Simulation summary

At the HISS level, a tetragonal zinc diarsenide(100) slab in P4_32_12, no. 96 (thickness t = 8.0 Å) shows a computed electronic band gap of 0.89 eV. In the lab, bulk ZnAs2 (P21/c) shows a band gap of 0.92 eV.

According to SCAN+rVV10, neutral Sc(i) in orthorhombic Sc3Se in Pnma, no. 62 (calculated in a cell of 32 atoms) has a density of states N(E) averaged over approximately EF ± 0.4 eV of 0.911 states/eV per atom.

At the HSE06 level, a monoclinic In3SnBi(100) slab in C2/m, no. 12 (thickness t = 11.4 Å) shows a density of states N(E) averaged over approximately EF ± 0.2 eV of 0.348 states/eV per atom.

At the HSE03 level, AmCl3 in P63/m shows a magnetization M of 1.50 Bohr magnetons per atom.

According to PBEsol, neutral H(i) in monoclinic Ge4Si11C in Cm, no. 8 (32-atom cell, chemical potentials of the pure elements) has a formation enthalpy of -0.44 eV.

According to PET-OMat-S (machine-learned potential), tetragonal Ag2Fe2Rh8Al3Ga in I4/mmm, no. 139 has an arithmetic mean of the Voigt and Reuss shear moduli of 66.69 GPa, a Hill-averaged Young's modulus of 178.5 GPa, an ω_max(Γ) of the simulation cell of 316.3 cm^-1, a ΔE_mix vs. P4/mmm AgFeRh4Al2 and P4/mmm AgFeRh4Ga2 of 4.415 meV per atom, a VRH Poisson's ratio of 0.338 and a longitudinal acoustic velocity (polycrystalline average) of 5.359 km/s.

According to mBEEF, Se(P) (next to 1 Al and 3 Ga) in trigonal Ga2AlBP4 in P3m1, no. 156 (1 in every 16 substituted) has a computed maximum bandgap in the neighbourhood of the Fermi energy of 1.246 eV and a computed gap between the highest occupied and lowest unoccupied levels of 0.000 eV.

According to WC, tetragonal La2Rh4Ge3Si in P-4m2, no. 115 has a density of states N(E) averaged over approximately EF ± 0.4 eV of 0.623 states/eV per atom.

At the HSE06 level, a cubic TaNbMoCr(110) slab in F-43m, no. 216 (thickness t = 4.4 Å) shows a work function φ of 4.50 eV.

At the B3PW91 level, Sb substituting for S in galena (PbS) in Fm-3m (12.5% Sb) shows a computed gap between the highest occupied and lowest unoccupied levels of 0.000 eV.

At the HSE06 level, tetragonal K2Na2SSe in P4mm, no. 99 shows a computed maximum bandgap in the neighbourhood of the Fermi energy of 3.151 eV and a computed gap between the highest occupied and lowest unoccupied levels of 3.151 eV.

According to PBEsol, a TiAl3-type VPt3(100) slab (thickness t = 3.8 Å) has a density of states N(E) averaged over approximately EF ± 0.2 eV of 1.267 states/eV per atom, a degree of spin polarisation around EF of 20.06 % and a maximum atom-resolved spin moment of 0.510 μ_B.

According to r2SCAN, tetragonal ruthenium(IV) oxide in P4_2/mnm, no. 136 has a density of states N(E) averaged over approximately EF ± 0.4 eV of 0.607 states/eV per atom.

At the HSE06 level, a rhombohedral Cs2K2CdP2(11-20) slab in R-3m, no. 166 (thickness t = 11.5 Å) shows a computed lowest direct band-gap energy E_dir of 1.064 eV.

At the PET-OMAD-S (machine-learned potential) level, triclinic Y6PbGe3Si4 in P1, no. 1 shows an E_form of -0.76 eV per atom.

According to r2SCAN+rVV10, Rh(Co) in cubic ScHfRuCo in F-43m, no. 216 (1 in every 8 substituted) (remark: doubtful: the cells may be in different spin or electronic states, so their differences needn't come from the stated change) has an energy of substitution of -2.33 eV.